First-principles data

- K₃OI(110) [Pm3̄m] on a CuGaS₂(110) [I4̄2d] substrate: r²SCAN+rVV10 with HSE06 band edges barrier height for holes going from K₃OI to CuGaS₂ 1.57 eV, barrier height for electrons going from CuGaS₂ to K₃OI 1.74 eV
- film of FePt(001) [P4/mmm] on Bi₂OS₂(001) [P4/nmm]: r²SCAN+rVV10 with HSE06 band edges (remark: this method failed a lab check: a barrier's change between two metals on one substrate) hole Schottky barrier 1.68 eV
- CdTe(100) [F4̄3m] covered by RbCl(100) [Fm3̄m]: r²SCAN+rVV10 interface separation energy 0.323 J m⁻², d_min (film–substrate) 2.74 Å, interface dipole Δ -1.06 eV
- CaTiO₃(100) [Pnma] on a Ca₂Si(011) [Pnma] substrate: r²SCAN+rVV10 with HSE06 band edges barrier height for holes going from CaTiO₃ to Ca₂Si -3.75 eV, barrier height for electrons going from Ca₂Si to CaTiO₃ -0.501 eV
- Pnma CaH2(011) on F-43m GaAs(110): r²SCAN+rVV10 with HSE06 band edges barrier height for holes going from CaH₂ to GaAs -2.20 eV, barrier height for electrons going from GaAs to CaH₂ 0.621 eV
- CuGaS₂(101) [I4̄2d] covered by YPtSb(110) [F4̄3m]: r²SCAN+rVV10 interface separation energy 1.27 J m⁻², d_min (film–substrate) 2.47 Å, interface dipole Δ -0.843 eV
- C2/c NdNbO4(010) on P42/nmc HfO2(100): r²SCAN+rVV10 with HSE06 band edges (remark: 4f levels left out) barrier height for holes going from NdNbO₄ to HfO₂ -0.759 eV, barrier height for electrons going from HfO₂ to NdNbO₄ -1.88 eV
- 1L-PbO/1L-In2Se3-tet: r²SCAN+rVV10 with HSE06 band edges (remark: this method failed a lab check: barrier for holes) barrier height for holes going from In₂Se₃-tet to PbO -0.0213 eV